DFT results

Formula  Symmetry  Case  Functional  Remark  Result
amorphous In2O3  -  O atom (of a hydroxyl; neighbours In at 2.20 Å (which has 5 O), In at 2.24 Å (6 O), In at 2.35 Å (6 O); H at 0.990 Å; 0.99 Å from the defect) at interstitial H (charge -1; as a hydroxyl; nearest metals In at 2.6 Å, In at 2.7 Å, In at 2.8 Å, In at 2.9 Å and In at 3.0 Å)  HSE06 on r2SCAN geometries  such values missed their lab check; a learned potential made the glass; metals trap two of the electrons, and in HSE06 such forms are almost never as stable as charge +1; includes a lasting rearrangement of the glass  C_Q (e²qQ/h) of ¹⁷O -4.69 MHz; electric-field-gradient (EFG) asymmetry η 0.47
single Rh atom adsorbed on clean TaC(100)  -  -  transition-state theory on rev-vdW-DF2 with r2SCAN+rVV10's prefactor  the same calculation in r2SCAN+rVV10 missed its lab check on barriers  surface-diffusion hop rate per path, lowest-barrier direction, 25 °C 300000 s⁻¹; surface-diffusion hop rate per path, lowest-barrier direction, 100 °C 5.1e+06 s⁻¹; surface-diffusion hop rate per path, lowest-barrier direction, 250 °C 1.3e+08 s⁻¹; surface-diffusion hop rate per path, lowest-barrier direction, 400 °C 7.9e+08 s⁻¹
IrSi  Pnma  H migration by the interstitial mechanism, no tunneling, in the slowest direction, along [100]  RPBE + harmonic transition-state theory on rescaled r2SCAN geometries and vibrations  not checked against measurements  log10 diffusivity (m²/s, T = 100 °C) -12.3; log10 diffusivity (m²/s, T = 400 °C) -9.7; log10 diffusivity (m²/s, T = 800 °C) -8.5; Arrhenius activation energy E$_{a}$ of diffusion at 400 °C 0.42 eV; log10 of the diffusion pre-exponential factor D$_{0}$ (m²/s) at 400 °C -6.5
MoBr$_{4}$ adsorbed on Mo(110) with an N precoverage of 8.0 nm⁻²  -  in-plane cell area 1.12 nm²  r2SCAN+rVV10//rev-vdW-DF2  the same calculation in rev-vdW-DF2 missed its lab check on clean surfaces; the layer rearranges into a higher form than its reference, and a lower one may exist; an adsorbed state may be short-lived; it may split as it lands  chemisorption or physisorption energy (negative if bound) -3.53 eV; ΔΔE_ads vs. clean surface (positive = weaker binding) 3.10 eV